Calculated properties

We ran optB88-vdW//rev-vdW-DF2 on the reaction C2H6* → C2H5* + H* on Al-terminated γ-TiAl(110) (remark: not checked against measurements) and found that its energy change of the surface reaction, each species adsorbed on its own is 0.16 eV.
We ran optB88-vdW//r2SCAN+rVV10 on the reaction RuO4 → RuO3(H)* + O(H)* (in which its Ru-O bond parts, with what it took from the surface in brackets) on 4H-SiC(0001) surface with each outermost Si atom capped by a single H (0.98 nm² cell) (remark: not checked against measurements; a structure isn't fully relaxed; on the hexagonally stacked one of this polytype's two terraces) and found that its reaction energy from the separated reactants to the adsorbed products is -4.28 eV.
When the etch step F2(g) → F (on a further Si and a further Si) + F (on the site's own Si), with the surface's Si-Si parted (the first reaction of F2 near the Si-Si back bond of (*Si)2SiF2; once the site has reacted with 1 HF) on dimer-reconstructed Si(100)-(2×1) surface with each dimer atom capped by one H (1.18 nm² cell) is calculated with HSE06-D3(BJ)//r2SCAN+rVV10 (remark: not checked against measurements), the reaction energy from the separated reactants to the product is -5.59 eV.
When the reaction Ta(N(CH3)2)4(NH2)* + H* → Ta(N(CH3)2)3(NH2)* + HN(CH3)2* on N-terminated ε-TaN(10-11) is calculated with r2SCAN+rVV10//rev-vdW-DF2 (remark: this method puts whole depositions too far uphill), the energy change of the surface reaction, each species adsorbed on its own is -1.48 eV.
When SiN* + * → N* + Si* on Ru(0001), with * a surface site is calculated with optB88-vdW//rev-vdW-DF2 (remark: not checked against measurements), the energy change of the surface reaction, each species adsorbed on its own is -0.53 eV.
When the reaction CH* → C* + H* on Si-terminated HfSi(210) (axes b < c < a) is calculated with rev-vdW-DF2 (remark: not checked against measurements; the surface itself rearranges), the energy change of the surface reaction, each species adsorbed on its own is 0.98 eV.
We ran r2SCAN+rVV10//rev-vdW-DF2 on MoO(NH2)* → Mo(NH2)* + O* on the Mo/N-terminated β-Mo2N(001) surface (remark: this method puts whole depositions too far uphill) and found that its energy change of the surface reaction, each species adsorbed on its own is 1.54 eV.
We ran rev-vdW-DF2 on the dissociation of adsorbed Al(CH3)3 into adsorbed Al(CH3)2 and CH3 on the Al-terminated Al3Ti(110) surface (remark: this method puts whole depositions too far uphill) and found that its energy change of the surface reaction, each species adsorbed on its own is -0.08 eV.
We ran RPBE//rev-vdW-DF2 on SiClF_ads → SiCl_ads + F_ads on silicon-terminated NiSi2(111) (remark: not checked against measurements) and found that its energy change of the surface reaction, each species adsorbed on its own is -0.16 eV.
We ran r2SCAN+rVV10//rev-vdW-DF2 on the reaction Cu(P(CH3)3)* → Cu* + P(CH3)3* on Al-terminated θ-CuAl2(001) precovered with 10.9 Al per nm² (1.46 nm² cell) (remark: this method puts whole depositions too far uphill) and found that its energy change of the surface reaction, each species adsorbed on its own is -0.02 eV.
When the reaction [C2H3O2]* + HfCp(NMe2)3 → NMe2* + [C2H3O2]Hf(C5H5)(NMe2)2 (HfCp(NMe2)3 = (cyclopentadienyl)tris(dimethylamido)hafnium) at a full inhibitor layer of acetic acid (bound by AcOH + NH2* → C2H3O2* + NH3; 4.3 per nm²) on a-Si3N4 with an areal density of 4.3 per nm² for NH2 and 4.3 per nm² for NH (1.16 nm² cell) is calculated with r2SCAN+rVV10 (remark: not checked against measurements; its edge-sharing tetrahedra may be unusually reactive; one patch of a glass that a learned potential made; the slab has a lower form), the reaction energy from the separated reactants to the adsorbed products is -0.99 eV and the reaction energy between isolated reactants and isolated products is -0.72 eV.
When the reaction O-H* + MoO2Cl2 → O-MoO2Cl* + HCl at a full inhibitor layer of butanal (bound by butanal + H* → C4H9O*; 3.0 per nm²), less one molecule per cell, on hydroxylated ZrO2(-111) in the monoclinic phase, with 4.5 bridging OH/nm² (1.33 nm² cell) is calculated with rev-vdW-DF2//r2SCAN+rVV10 (remark: not checked against measurements; other bonds change too), the reaction energy between isolated reactants and isolated products is -0.57 eV.
When the reaction SiH3SiH2SiH2* → SiH2SiH2* + SiH3* on Si-terminated C54-TiSi2(111) is calculated with r2SCAN+rVV10//rev-vdW-DF2 (remark: not checked against measurements), the energy change of the surface reaction, each species adsorbed on its own is -0.12 eV.
When the reaction CH3N(CH)CH* → CH3NCH* + CH* on Al/Rh-terminated RhAl(110) is calculated with rev-vdW-DF2 (remark: not checked against measurements), the energy change of the surface reaction, each species adsorbed on its own is -0.17 eV.
We ran optB88-vdW//rev-vdW-DF2 on *Ir(CH2CHCH2)(CO)3 + *O → *Ir(CH2CCH2)(CO)3 + *OH on Ir(111) (remark: this method puts whole depositions too far uphill; a bond is so stretched that an adsorbate may be little more than its pieces; a ligand is bound by another atom than usual) and found that its energy change of the surface reaction, each species adsorbed on its own is 0.00 eV.
When CH2CHCH2_ads → CH2CHCH_ads + H_ads on silicon-terminated CoSi2(111) is calculated with r2SCAN+rVV10//rev-vdW-DF2 (remark: not checked against measurements), the energy change of the surface reaction, each species adsorbed on its own is -0.12 eV.
When the reaction CH* → C* + H* on Ru/Si-terminated CsCl-type RuSi(110) is calculated with rev-vdW-DF2 (remark: not checked against measurements), the energy change of the surface reaction, each species adsorbed on its own is 0.42 eV.
When the reaction HfCl4 → HfCl3* + Cl* at a full inhibitor layer of aniline (bound by aniline → C6H6N* + ½ H2; 2.6 per nm²) on bare Mo(110) slab (1.54 nm² cell) is calculated with r2SCAN+rVV10 (remark: not checked against measurements; the inhibitors move aside, over an unknown barrier), the reaction energy from the separated reactants to the adsorbed products is -0.49 eV.
When the reaction O-H* + CoCp2 → O-Co(C5H5)* + CpH (CoCp2 = bis(cyclopentadienyl)cobalt) on OH-covered Cu2O(100) (5.6 bridging OH per nm²), a model for native Cu oxide (1.43 nm² cell) is calculated with optB88-vdW//r2SCAN+rVV10 (remark: not checked against measurements), the reaction energy from the separated reactants to the adsorbed products is -0.17 eV.
We ran rev-vdW-DF2 on CF2(a) → CF(a) + F(a) on the W(110) facet (remark: not checked against measurements) and found that its energy change of the surface reaction, each species adsorbed on its own is -2.46 eV.
When the reaction RuO4 → RuO4 (which only trades O with the surface, and is left with no bond to it) on a-SiO2 with 4.1 F/nm² (1.45 nm² cell) is calculated with ωB97M-V//r2SCAN+rVV10 (remark: not checked against measurements; a product has no bond to the surface, and might desorb; one patch of a glass that a learned potential made; other bonds change too; the slab has a lower form), the reaction energy from the separated reactants to the adsorbed products is -0.31 eV.
We ran r2SCAN+rVV10//rev-vdW-DF2 on the elementary step *MoCl → *Mo + *Cl on the Si-terminated tetragonal MoSi2(112) surface (remark: this method puts whole depositions too far uphill) and found that its energy change of the surface reaction, each species adsorbed on its own is 0.63 eV.
We ran RPBE//rev-vdW-DF2 on the elementary step AlH(CH3)2* + ScBr3* → AlH(CH3)2Br* + ScBr2* on Al/Sc-terminated Al3Sc(111) (remark: this method puts whole depositions too far uphill) and found that its energy change of the surface reaction, each species adsorbed on its own is 0.76 eV.
We ran optB88-vdW//rev-vdW-DF2 on the reaction CCHCHC* → 2 CHC* on N/Ti-terminated TiN(100) (remark: not checked against measurements) and found that its energy change of the surface reaction, each species adsorbed on its own is 0.82 eV.